Calculated properties

BaIn4Sn2 (Cmmm) | DFT (r2SCAN) | formation energy -0.3 eV per atom
HfZr2NiAu2Al3 (Amm2) | DFT (r2SCAN) | mean atoms-in-molecules (AIM) basin volume for Hf 14.4 Å^3 | mean atoms-in-molecules (AIM) basin volume for Zr 14.4 Å^3 | mean atoms-in-molecules (AIM) basin volume for Ni 24.9 Å^3 | mean atoms-in-molecules (AIM) basin volume for Au 29.7 Å^3 | mean atoms-in-molecules (AIM) basin volume for Al 10.0 Å^3
B2O3-II | DFT (r2SCAN) | electron effective mass m* 0.62 m_e
CaMg3In7 (Cmcm) | DFT (r2SCAN) | density of states at the Fermi level 0.36 per eV per atom